Simulation summary

## Hf1 O8 V3 (C2/m)
DFT (r2SCAN) results
average V-site bond length (6 nearest neighbors): 1.934 Å

## Cu1 Pt8 (I4/mmm)
hybrid DFT (HSE06) results
calculated E_g: 0.0 eV

## Au1 Pd1 V2 (P4/mmm), with the lattice vectors of V2PdCu
PET-OMat-S (machine-learned potential) results
polycrystalline shear modulus in the Voigt-Reuss-Hill approximation: 124.6 GPa
VRH-averaged elastic modulus E: 329.3 GPa
C11: 414.7 GPa
C12: 336.7 GPa
C13: 208.4 GPa
C33: 446.6 GPa

## Al5 In2 N8 Sc1 (Cm)
PET-OMAD-S (machine-learned potential) results
lowest zone-centre optic mode frequency (negative when imaginary): 89.12 cm-1

## UCo4Al (F-43m)
MACE-MPA-0 (machine-learned potential) results
polycrystalline longitudinal sound velocity: 4.494 km/s
transverse wave speed c_T in a polycrystalline solid: 1.756 km/s
θ_D^el: 250.8 K

## Sr4TeSe3 (I4/mmm)
DFT (LDA) results
remark: doubtful: it includes the strain energy of another functional's geometry
ΔE relative to the P4/mmm configuration: 2.307 meV atom⁻¹

## TiFe2Al (P4/mmm), -0.75% biaxial strain in the (100) plane
DFT-PBEsol results
mean atomic volume: 12 Å^3/atom

## Cd2 Pb2 Se5 Sn1 (P-1)
SG4 results
reciprocal of the direction-averaged inverse hole effective mass: 0.359 m_e

## C12H11Cl3CoN6 (P-1), under 3 GPa
r²SCAN+D3(BJ) results
volumetric change: -13.57 %

## 2H-LiTaSe2
optB88-vdW results
m_e*: 0.49 m_e

## S5 Te1 V1 W2 (P3m1)
DFT (LDA) results
DOS within ~0.2 eV of E_F: 0.347 states/eV per atom
maximum spin magnetic moment on a single atom: 0.000 μB

## B4 Nb3 (Immm)
MS2 results
DOS within ~0.2 eV of E_F: 0.292 states/eV per atom

## AlB2-type vanadium diboride (P6/mmm)
PBEsol+DMFT results
largest lasting magnetic moment of any d shell in the paramagnetic regime: 0.139 μB
largest instantaneous d-shell magnetic moment: 1.762 μB
mass enhancement m*/m: 1.189

## cesium manganese bromide (P63/mmc), under biaxial strain of -1% in the (0001) plane
hybrid DFT (HSE06) results
remark: not the ground state
calculated E_g: 3.5 eV

## Pd1 Pt2 Ta1 (Pmmn)
MN12-L results
calculated E_g: 0.0 eV

## C2 Sc1 (C2/m)
DFT-PBEsol results
formation energy from the elements: -0.3 eV/atom